DFT results

Si(100)-(2×1):H, one H per surface dimer atom, reaction Si-H* + ZrCl4 → Si-ZrCl3* + HCl (ligand exchange on a hydrogen-ended surface), 1.18 nm² cell
functional: transition-state theory on RPBE//r²SCAN+rVV10
remark: not checked against measurements; the products lie above the transition state
lg(r/s⁻¹) per free surface site, gas → TS, 1 Torr, 100 °C: -27.7
lg(r/s⁻¹) per free surface site, gas → TS, 1 Torr, 200 °C: -21.4
lg(r/s⁻¹) per free surface site, gas → TS, 1 Torr, 300 °C: -17.3
lg(r/s⁻¹) per free surface site, gas → TS, 1 Torr, 400 °C: -14.4

hydroxylated α-quartz SiO2(0001) (9.7 geminal silanols/nm²), etch step (*O)2SiF2 + H2S(g) → (*O)SiF2(SH) + *OH (H2S breaking the Si-O back bond), 1.44 nm² cell
functional: transition-state theory on HSE06-D3(BJ)//r²SCAN+rVV10 with a ωB97M-V cluster correction
remark: r2SCAN+rVV10 missed its lab check on barriers; a higher saddle may lie on the way
common logarithm of the rate in s⁻¹ per empty site for crossing the barrier from the gas at 1 Torr and 25 °C: -28.1
common logarithm of the rate in s⁻¹ per empty site for crossing the barrier from the gas at 1 Torr and 250 °C: -15.5
common logarithm of the rate in s⁻¹ per empty site for crossing the barrier from the gas at 1 Torr and 600 °C: -8.5
log10(k/s⁻¹) for barrier crossing from the adsorbed state at 25 °C: -25.7
log10(k/s⁻¹) for barrier crossing from the adsorbed state at 250 °C: -9.8
log10(k/s⁻¹) for barrier crossing from the adsorbed state at 600 °C: -1.4

Si0.5Ge0.5(100)-(2×1), with one H on each dimer atom, etch step (*Ge)2(*GeH)SiH + Cl2(g) → (*Ge)2SiHCl + *GeHCl (Cl2 breaking the Si-Ge dimer bond), at a site where one Si atom starts bonded to H at 1.49, Ge at 2.38, Ge at 2.39, Ge at 2.44 Å, 1.22 nm² cell
functional: transition-state theory on HSE06-D3(BJ)//r²SCAN+rVV10 with a ωB97M-V cluster correction
remark: r2SCAN+rVV10 missed its lab check on barriers; a lower path may exist; one random arrangement of the alloy
log10 of the pseudo-first-order rate constant in s⁻¹ per free site, from the gas at 1 Torr and 25 °C: -8.4
log10 of the pseudo-first-order rate constant in s⁻¹ per free site, from the gas at 1 Torr and 250 °C: -3.5
log10 of the pseudo-first-order rate constant in s⁻¹ per free site, from the gas at 1 Torr and 600 °C: -0.7
log10(k/s⁻¹) from the adsorbed state at 25 °C: -0.9
log10(k/s⁻¹) from the adsorbed state at 250 °C: 4.9